First-principles data

Compound & Symmetry & Case & Method & Remark & Strain perpendicular to the (001) plane [%] \\
\hline
Al4Co2RhRu & I4/mmm, no. 139 & under biaxial strain of -0.75% in the (001) plane & r2SCAN meta-GGA & - & 0.502 \\
Hf3Y4 & I4/mmm, no. 139 & under biaxial strain of +3% in the (001) plane & r2SCAN meta-GGA & - & -4.435 \\
Tl2MnSnTe4 & I-42m & +2% biaxial strain in the (001) plane & r2SCAN meta-GGA & - & -1.051 \\
F14N2Pd & I4/m, no. 87 & under biaxial strain of +3% in the (001) plane & HSE06+D3 & - & -3.910 \\
tetragonal NbO4Y & - & under biaxial strain of +1% in the (001) plane & r2SCAN meta-GGA & - & -0.627 \\
Fe2NiW & P4/mmm, no. 123 & under biaxial strain of +1.6% in the (001) plane & DFT (PBEsol) & - & -2.114 \\
AuCl6CuK2 & I4/mmm, no. 139 & under biaxial strain of +1% in the (001) plane & HSE06 hybrid DFT & - & -0.445 \\
Co3NiCu2 & P4mm & +0.5% biaxial strain in the (001) plane & DFT (PBEsol) & - & -0.639 \\
CrPt5 & P4/mmm & -1% biaxial strain in the (001) plane & DFT (PBEsol) & - & 1.071 \\
GaTi3 & I4/mmm, no. 139 & under biaxial strain of +2% in the (001) plane & r2SCAN meta-GGA & - & -1.783 \\
GeNi2 & P4/nmm, no. 129 & under biaxial strain of -1% in the (001) plane & r2SCAN meta-GGA & - & 0.851 \\
Ga2Hf3 & P4/mbm, no. 127 & under biaxial strain of +3% in the (001) plane & r2SCAN meta-GGA & - & -4.990 \\
Cd6LaSc & P4/mmm, no. 123 & under biaxial strain of -1.6% in the (001) plane & r2SCAN meta-GGA & - & 2.229 \\
Sr2Pt3AuGa4 & P-4m2 & +1% biaxial strain in the (001) plane & r2SCAN meta-GGA & - & -1.518 \\
Al8Cu4Np & I4/mmm, no. 139 & under biaxial strain of +3% in the (001) plane & DFT (PBEsol) & - & -1.646 \\
Cr8Co & I4/mmm & +1.5% biaxial strain in the (001) plane & r2SCAN meta-GGA & doubtful & -0.911 \\
AlKSe2 & I4/mcm, no. 140 & under biaxial strain of +1.2% in the (001) plane & HSE06 hybrid DFT & - & -0.204 \\
Pb3Se5Sn2 & I4/mmm, no. 139 & under biaxial strain of +0.5% in the (001) plane & r2SCAN meta-GGA & - & -0.091 \\
Fe2GeMn4Si & P-4m2, no. 115 & under biaxial strain of -2.4% in the (001) plane & DFT (PBEsol) & doubtful & 2.788 \\
CoNi5 & P4/mmm, no. 123 & under biaxial strain of +1.5% in the (001) plane & DFT (PBEsol) & - & -1.669 \\
Al3In2N7Sc2 & I4/mmm, no. 139 & under biaxial strain of -1.5% in the (001) plane & r2SCAN meta-GGA & - & 1.245 \\
Ag4Mg5Tl & P4/mmm, no. 123 & under biaxial strain of +4.5% in the (001) plane & r2SCAN meta-GGA & - & -5.897 \\
Ag2CaGe2 & I4/mmm, no. 139 & under biaxial strain of +1.5% in the (001) plane & r2SCAN meta-GGA & - & -1.388 \\
As2Ca2Cl2OTi2 & I4/mmm, no. 139 & under biaxial strain of -1.5% in the (001) plane & DFT (PBEsol) & - & 1.066 \\